Computed values

DFT (r2SCAN) run on Ti2IrCu (space group Cmcm) finished: R(450 nm) = 37 %, R(550 nm) = 47 %, R(633 nm) = 56 %, R(650 nm) = 57 %
r2SCAN+rVV10 run on Cu2CdGeTe3S (space group Cm, monoclinic) finished: elastic tensor component C44 = 32.5 GPa, elastic tensor component C55 = 32.1 GPa, elastic tensor component C66 = 15.3 GPa, elastic tensor component C15 = -1.6 GPa, elastic tensor component C25 = 1.1 GPa, elastic tensor component C35 = -1.2 GPa
DFT (r2SCAN) run on rhombohedral PrOF finished: number of electrons in occupied 5d states per Pr atom = 1.1, occupied Pr 5d band centre relative to the VBM = -2.27 eV, number of electrons in occupied 2p states per O atom = 4.9, occupied O 2p band centre relative to the VBM = -1.03 eV, number of electrons in occupied 2p states per F atom = 5.6, occupied F 2p band centre relative to the VBM = -3.81 eV
r2SCAN shifted to the HSE06 gap run on KAl3Si3O10(OH)2 (space group Cc, monoclinic) finished: n_∞ = 1.56, high-frequency dielectric constant = 2.45, refractive index at a wavelength of 589 nm = 1.57, double refraction at long wavelengths = 0.009, refractive-index anisotropy at 589 nm = 0.010, Abbe number V_d = 85 [experiment: KAl3Si3O10(OH)2 (muscovite, C2/c): refractive index 1.596 (at 547 nm, fast ray, 48.68 um thick sheet); KAl3Si3O10(OH)2 (muscovite, C2/c): size of the birefringence 0.039]
DFT (r2SCAN) run on Mg8RuAg2 (space group C2/m, monoclinic) finished: lightness (L*) = 85, CIELAB red-green coordinate a* = -1, CIELAB b* = -1, chroma in the CIE L*a*b* colour space = 1
r2SCAN shifted to the HSE06 gap + SOC run on Cs4PbGe3Cl12 (space group Im-3m, cubic) finished: n_∞ = 2.24, high-frequency dielectric constant = 5.04, refractive index at a wavelength of 589 nm = 2.44, absorption threshold for vertical transitions at α = 1 μm⁻¹ = 1.27 eV, calculated offset of the absorption onset above the band gap = 0.12 eV, absorption threshold for vertical transitions at α = 10 μm⁻¹ = 2.29 eV
r2SCAN+rVV10 run on Nb2NiSe2S4 (space group C2/m, monoclinic) finished: elastic tensor component C44 = 21.3 GPa, elastic tensor component C55 = 17.6 GPa, elastic tensor component C66 = 11.5 GPa, elastic tensor component C15 = 2.9 GPa, elastic tensor component C25 = 3.2 GPa, elastic tensor component C35 = 19.0 GPa
DFT (r2SCAN) run on TaPt5Zn4 (space group P4/mmm, tetragonal) finished: V/N = 14.6 Å³ per atom
r2SCAN shifted to the HSE06 gap run on MgCrN2 (space group P63/mmc) finished: calculated offset of the absorption onset above the band gap = 0.31 eV, absorption threshold for vertical transitions at α = 10 μm⁻¹ = 1.76 eV, η_max of an ideal 0.5 μm thick solar cell (direct transitions only) = 22.9 %
DFT (r2SCAN) run on SrAg4Al4 (space group I4/m, tetragonal) finished: bandwidth of hyperbolic dispersion = 0.00 eV, mean imaginary part of the interband dielectric function from 800 to 2500 nm = 33
DFT (r2SCAN) run on Hf6PdAs2 (space group P-62m, hexagonal) finished: calculated E_g (with SOC) = 0.00 eV
DFT (r2SCAN) run on Sr2ZnRuO6 (space group C2/m, monoclinic) finished: local magnetic moment on Ru = 1.08 Bohr magnetons